Calculated properties

Calculations on monoclinic P21/c Hf0.5Zr0.5O2 doped with 6.25% Sn on the cation sites (epitaxially strained to the (111) plane of the polar phase at -2% biaxial strain, in its own lowest-energy orientation, single Hf15Zr15Sn2O64 SQS) with r2SCAN+rVV10 (remark: not checked against measurements; the monoclinic phase is strongly distorted) yield a pseudocubic short-axis length of 5.038 Å, a middle pseudocubic lattice parameter of 5.155 Å and a longest cell edge in the pseudocubic setting of 5.354 Å.
With harmonic transition-state theory on optB88-vdW//rev-vdW-DF2, we obtain for the reaction SiH2(CH3)2* → SiH(CH3)2* + H* on Ni(111) (remark: the same calculation in rev-vdW-DF2 missed its lab check on barriers; it probably has a faster way to split; no saddle was found on the path) a log10(k_1/s⁻¹), forward step, T = 200 °C of 13.0, a log10(k_1/s⁻¹), forward step, T = 300 °C of 13.1, a log10(k_1/s⁻¹), forward step, T = 400 °C of 13.1, a log10 k_b (s⁻¹ per site, unit coverages) at 300 °C of 0.5 and a log10 γ at 300 °C, γ = reaction probability per gas-surface collision of 0.0.
Calculations on an In atom (bonded to 6 O; 3.96 Å from the defect) at an O vacancy (charge +2; the missing O was bonded to 4 Zn; nearest metals Zn at 2.3 Å, Zn at 2.4 Å, Zn at 2.4 Å, Zn at 3.3 Å and Zn at 3.4 Å) in amorphous form of InGaZnO4 with LAK on r2SCAN geometries (remark: such values missed their lab check, which had only other elements; a learned potential made the glass) yield a ¹¹⁵In NMR quadrupolar coupling parameter C_Q of 163 MHz.
Calculations on cyclo[CH(O)CH2CH2CHCHCH2CH2CH]_ads → cyclo[CCH(O)CH2CH2CHCHCH2CH2]_ads + H_ads at the rhodium (100) surface with harmonic transition-state theory on RPBE//rev-vdW-DF2 yield a log10(k_1/s⁻¹), forward step, T = 200 °C of 12.6, a log10(k_1/s⁻¹), forward step, T = 300 °C of 12.7, a log10(k_1/s⁻¹), forward step, T = 400 °C of 12.8 and a log10 k_b (s⁻¹ per site, unit coverages) at 300 °C of 6.7.
With PBEsol on r2SCAN geometries, we obtain for zirconium diffusion via vacancies in Nb4N3 [I4/mmm] (substitutional on the Nb site, paired with V_Nb) (remark: the same calculation in r2SCAN missed its lab check) an activation energy of diffusion at a fixed vacancy concentration of 3.83 eV.
Calculations on a substrate-free film of 6 cation layers cut parallel to (10-10) from a wurtzite-type AlN crystal (P63mc) (3×2 lateral cell (92 Å²), no adsorbates, 1 substitutional Ga at Al sites, dopants in the film centre) with r2SCAN+rVV10 (remark: not checked against measurements; the k-mesh can miss a band edge) yield a two-surface average ionization energy (IE) of 5.85 eV, an electron affinity averaged over both surfaces of 2.64 eV and a computed bandgap energy (counting any surface states) of 3.20 eV.
With r2SCAN with semicore states, we obtain for a Ga atom (bonded to 5 O at 1.86 to 2.07 Å) in amorphous In-Ga-Zn oxide (In:Ga:Zn = 1:4:1) (defect-free, quenched sample 7) (remark: such values missed their lab check; a learned potential made the glass) a ⁷¹Ga NMR quadrupolar coupling parameter C_Q of -15.7 MHz.
Calculations on gaseous Si(CF3)2 (name: bis(trifluoromethyl)silicon) with G0W0@ωB97X-D3(BJ)//ωB97X-D3(BJ) yield an ionization energy of occupied level 7, counted from the highest, degenerate levels grouped of 16.2 eV, an ionization energy of occupied level 8, counted from the highest, degenerate levels grouped of 17.0 eV and an ionization energy of occupied level 9, counted from the highest, degenerate levels grouped of 19.4 eV.
With hybrid DFT (HSE06), we obtain for iron replacing lanthanum (FeLa) in hexagonal lanthanum oxide [P-3m1] (remark: a further charge may be stable; this method missed its lab check) a highest stable charge state of 3 e.
With harmonic transition-state theory on rev-vdW-DF2, we obtain for the reaction Ni(tmeda)Cl2* → Ni(tmeda)Cl* + Cl* on Ni/Si-terminated NiSi(111) precovered with 2.6 Si per nm² (1.54 nm² cell, tmeda: tetramethylethylenediamine) (remark: this method missed its lab check on clean surfaces' barriers; the surface itself rearranges; may be too fast, as any rise to the separated fragments isn't counted; further bonds break past the saddle) a log10 γ at 300 °C, γ = reaction probability per gas-surface collision of 0.0.
Calculations on the etch step CHF3(g) → CF2 (on 1 C and 1 Si) + F (on 1 Si) + H (on 1 C) (CHF3 breaking its C-F bond) on bare 4H-SiC(11-20) (1.07 nm² cell) with r2SCAN+rVV10 (remark: not checked against measurements; other bonds change too) yield an energy barrier from the adsorbed state of 0.18 eV, a saddle-point energy relative to the separated reactants of -0.28 eV, a reverse barrier of 2.94 eV and an effective activation energy E_a,eff (largest uphill climb from any state to a later one) of 0.18 eV.
Calculations on Mg-doped polar orthorhombic Hf0.5Zr0.5O2 (Pca2₁) with Mg on 3.12% of cation sites and charge-compensating vacancies on 1.56% of O sites (biaxially strained (+1%) (001) film, single Zr16Hf15MgO63 SQS, coherent polarization reversal through the tetragonal structure) with DFT-LDA (remark: not checked against measurements) yield an energy difference between the reversed and initial states at fixed dopant positions of 9.1 meV per formula unit and a P_sp (half the switching charge along c) of 49.6 μC/cm2.
Calculations on an In atom (bonded to 6 O; 3.58 Å from the defect) at interstitial H (charge -1; as H on metal; nearest metals In at 2.0 Å, In at 2.0 Å, Ga at 3.0 Å, Ga at 3.2 Å and In at 3.5 Å) in a-In-Ga-O (cation ratio In:Ga = 2:1) with HSE06 on r2SCAN geometries (remark: such values missed their lab check, which had only other elements; a learned potential made the glass; usually not the lowest form at this charge; includes a lasting rearrangement of the glass) yield a ¹¹⁵In NMR quadrupolar coupling parameter C_Q of 174 MHz.
With r2SCAN on HSE06 geometries, we obtain for Au on Si's site next to S on Si's site in diamond cubic Si [Fd-3m] (charge 0, spin 1/2, about Cs symmetry, nucleus: Si with 4 Si at 2.36 to 2.37 Å, 5.91 Å from the atom with the most spin, mean of 2 alike) an atomic spin population (Voronoi partitioning) of 0.037 electrons.
Calculations on the reaction of [Co(C2H3O2)(H2O)5]²⁺ with C2H3O2⁻ in water to give [Co(C2H3O2)2(H2O)4]⁺ and H2O (ligand, in any protonation state: acetate) with r2SCAN-D4/SMD//B3LYP-D4 with no outer waters (remark: the same calculation in ωB97M-V/SMD missed its lab check; the method's mean absolute error on like measurements is 10.1 log units) yield a binding constant expressed as log10 K at 25 °C of 15.6.
With r2SCAN+rVV10, we obtain for the reaction Ga(C2H5)3(g) → Ga(C2H5)2* + C2H5* (dissociative adsorption; Ga(C2H5)2 goes to the Sb atom and C2H5 to the In atom) at two bonded surface atoms (bare In and bare Sb) on clean InSb(110) (1.80 nm² cell) a d(Ga–Sb) at the TS (bond formed) of 2.70 Å, a d(C–In) at the TS (bond formed) of 2.31 Å, a d(Ga–C) at the TS (bond cleaved) of 2.66 Å and a lower bound on the imaginary vibrational wavenumber of the transition state of 39 cm⁻¹.
With HSE06-D3(BJ)//r2SCAN+rVV10, we obtain for the ligand transfer Cl* + Si(CH3)3(NMe2) → NMe2* + SiCl(CH3)3, which hands NMe2 to a top Hf atom (originally bonded to 4 O and 3 Cl) on Cl-terminated (-111) surface of monoclinic HfO2 with 9.2 Cl atoms per nm² (1.31 nm² slab cell) (remark: r2SCAN+rVV10 missed its lab check on barriers; a far lower form of the product probably exists; a higher saddle may lie on the way; includes the strain of a crowded layer) a transition-state energy relative to the adsorbed products of 1.32 eV.
Calculations on outward diffusion of O at the Ru(10-10) surface (the most weakly bound atom of an adsorbed layer of 10.1 O atoms/nm² (7 per cell), with the others left on the surface, from its most stable site 2.15 to 4.3 Å deep to that up to 2.15 Å deep) with r2SCAN+rVV10 on rescaled rev-vdW-DF2 geometries (remark: not checked against measurements; metastable, as a structure with another adatom moved lies lower; the saddle leads to a state with another adatom moved; not the effective barrier, as the route passes a lower minimum that would trap the atom) yield a transition-state energy relative to the initial state, excluding zero-point energy of 1.43 eV.
With DFT (r2SCAN), we obtain for Re on Pd's site in amorphous Pd80Si20 (mean over sites) (remark: not checked against measurements; a learned potential made the glass; only 1 site gave a value; sites were chosen for an easy hop of the host's atom) a vacancy exchange barrier with a neighboring Pd vacancy of 0.46 eV.
Calculations on the gas-phase conversion of W(NH2)3Cl3 to W(NH2)4Cl2 via protonolysis by NH3 with release of HCl with transition-state theory with Eckart tunneling on PW6B95-D3(BJ)//ωB97X-D3(BJ) (ωB97X-V for some structures) (remark: the same calculation in ωB97M-V missed its lab check on rates) yield a log10 of the bimolecular rate constant in cm³/(molecule·s) at 100 °C (high-pressure limit) of -18.0, a log10 of the bimolecular rate constant in cm³/(molecule·s) at 200 °C (high-pressure limit) of -16.9, a log10 of the bimolecular rate constant in cm³/(molecule·s) at 300 °C (high-pressure limit) of -16.2 and a log10 of the bimolecular rate constant in cm³/(molecule·s) at 400 °C (high-pressure limit) of -15.7.
Calculations on solid Pb(C11H21Si2)2 (C11H21Si2 has SMILES C[Si](C)(C)c1cc[c-]([Si](C)(C)C)c1) (molecular crystal, sp. gr. P21/c, Z(primitive) = 4) with rev-vdW-DF2 (remark: this method missed its lab check on differences between like compounds; this functional's sublimation energies depend on the pseudopotentials) yield a static energy of sublimation ΔE_sub, phonons and molecular vibrations excluded of 149.7 kJ mol⁻¹, a sublimation enthalpy at 298 K, estimated as the static lattice energy magnitude minus 2RT of 144.8 kJ mol⁻¹, a ΔE (crystal → unrelaxed gas-phase molecules) of 154.9 kJ mol⁻¹ and a single-molecule energy change on optimisation in vacuo from the solid-state geometry of -5.1 kJ mol⁻¹.
With DFT (r2SCAN), we obtain for C at a vacancy trap on the Nb sublattice of diniobium nitride (Nb2N) [P-31m] (C coordinated by 5 Nb and 2 N, vacancy formation energy included, C from CH4 releasing H2, removed Nb referenced to elemental Nb) (remark: not checked against measurements; a site further from the vacancy may bind it more) a solution energy without ZPE correction of 3.74 eV and a ZPE-corrected solution energy of 3.19 eV.
Calculations on an O atom (bonded to 3 Ga; 2.72 Å from the defect) at an O vacancy holding one H (charge +1; as H on metal; the missing O was bonded to 3 Ga; nearest metals Ga at 1.6 Å, Ga at 1.9 Å, Ga at 3.0 Å, Ga at 3.2 Å and Ga at 3.6 Å) in a-Ga-Zn-O (cation ratio Ga:Zn = 5:1) with DFT (r2SCAN) (remark: not checked against measurements; a learned potential made the glass; includes a lasting rearrangement of the glass; without the cell's charged background, about 0.2 eV higher per unit of positive charge; with the core hole its sign may differ) yield an initial-state O 1s binding energy relative to the average for oxygen in the defect-free film of 1.34 eV and a change in the atom's initial-state O 1s binding energy on introducing the defect of 0.10 eV.
With rev-vdW-DF2, we obtain for an ordered monolayer of the sulfonic acid C18H38O3S (R-SO3H → RSO3* + H*, R = octadecyl, H* on a surface anion) on bare monoclinic ZrO2(001) substrate (coverage 3.73 molecules nm⁻², 1 per surface cell) (remark: this kind of calculation missed its lab check) a SAM thickness (uncoated surface's top atom to molecules' top atom, H atoms excluded) of 17.0 Å.